O-site S (S_O) (site 3 of 6) in CuI2O6 (space group P21, no. 4) (site fraction 1/24) was studied in PBEsol+D3(BJ) (remark: doubtful: the run may have ended in a false, metastable or unconverged electronic or spin state), where its computed largest E_g near the Fermi energy equals 1.227 eV and its computed HOMO-LUMO energy gap ΔE_HL equals 0.228 eV.
Within ωB97X, a neutral vacancy on the Br sublattice (V_Br) in PdSe6Br2 (space group P-1, no. 2) (27-site supercell) is found to have a computed largest E_g near the Fermi energy of 5.633 eV, a computed HOMO-LUMO energy gap ΔE_HL of 5.633 eV, a total spin moment per cell of 1 μ_B and a largest local magnetic moment (spin contribution) of 0.656 μ_B.